compound	system	method	remark	result
transition state for P diffusion into Ru(101̄0)	1.4 P atoms/nm², between the most stable surface site and the most stable site 2.15–4.3 Å below the surface	rev-vdW-DF2	the saddle leads to a state with a displaced host atom	largest displacement of a host atom 0.89 Å; strain energy of the host lattice 4.08 eV
Sc-terminated ScSi(010) with F at the transition state for inward diffusion	axes c < a < b, 1.7 F atoms/nm², between its most stable site on the surface and that up to 2.15 Å deep	rev-vdW-DF2	the saddle leads to a state with a displaced host atom	largest displacement of a host atom 1.81 Å; strain energy of the host lattice 2.07 eV
F penetration TS at CoSi₂(110) (Co/Si-terminated)	F overlayer of 4.9 nm⁻² (4/cell), least-bound adatom between its lowest-energy sites at depth ≤ 2.15 Å and at 2.15–4.3 Å, the rest remaining on the surface	rev-vdW-DF2	-	largest displacement of a host atom (in the cell, from all its F atoms together) 0.71 Å; strain energy of the host lattice (in the cell, from all its F atoms together) 3.12 eV
atomic N on the Nb(110) surface	1.6 N atoms/nm², most stable site	rev-vdW-DF2	-	largest displacement of a host atom 0.37 Å; strain energy of the host lattice 0.59 eV
C_ad on NiSi(010) (mixed Ni/Si termination)	axes b < a < c, 1.7 C atoms/nm², most stable site	rev-vdW-DF2	-	largest displacement of a host atom 0.23 Å; strain energy of the host lattice 0.17 eV
B in a subsurface interstitial site below the Si-terminated (021) surface of C49-TiSi₂	axes a < c < b, 1.2 B atoms/nm², most stable site 2.37 to 4.73 Å deep	rev-vdW-DF2	the real surface would probably be partly covered by its own adatoms; a host atom moved far off its site	largest displacement of a host atom 1.35 Å; strain energy of the host lattice 2.17 eV
Rh(100) with subsurface interstitial O	least strongly bound atom of the O adlayer (5.2 nm⁻², 3 per cell), lowest-energy site at a depth of 2.15 to 4.3 Å, other adatoms remaining on the surface	rev-vdW-DF2	metastable, as a structure with another adatom moved lies lower	largest displacement of a host atom (in the cell, from all its O atoms together) 0.72 Å; strain energy of the host lattice (in the cell, from all its O atoms together) 1.75 eV
transition state for F diffusion into W(100)	F areal density 1.2 nm⁻², path endpoints: lowest-energy subsurface sites ≤ 2.15 Å and 2.15–4.3 Å deep	rev-vdW-DF2	-	largest displacement of a host atom 0.40 Å; strain energy of the host lattice 2.74 eV
subsurface F interstitial in Ti₅Si₃(0001) (Si/Ti termination)	least strongly bound atom of the F adlayer (4.2 nm⁻², 2 per cell), lowest-energy site at a depth of 2.15 to 4.3 Å, other adatoms remaining on the surface	rev-vdW-DF2	-	largest displacement of a host atom (in the cell, from all its F atoms together) 0.13 Å; strain energy of the host lattice (in the cell, from all its F atoms together) 0.28 eV
the transition state for diffusion of F into the Si-terminated tetragonal MoSi2(112) surface	the most weakly bound atom of an adsorbed layer of 4.8 F atoms/nm² (4 per cell), with the others left on the surface, between its most stable site up to 2.15 Å deep and that 2.15 to 4.3 Å deep	rev-vdW-DF2	-	largest displacement of a host atom (in the cell, from all its F atoms together) 0.57 Å; strain energy of the host lattice (in the cell, from all its F atoms together) 3.37 eV
Si-terminated NiSi₂(111) with N at the transition state for inward diffusion	N overlayer of 5.9 nm⁻² (3/cell), least-bound adatom between its lowest-energy sites at depth ≤ 2.58 Å and at 2.58–5.16 Å, the rest remaining on the surface	rev-vdW-DF2	the layer reconstructs the surface, and other reconstructions may be lower; a whole plane shifted sideways, so it may depend on the slab's size	largest displacement of a host atom (in the cell, from all its N atoms together) 1.77 Å; strain energy of the host lattice (in the cell, from all its N atoms together) 3.98 eV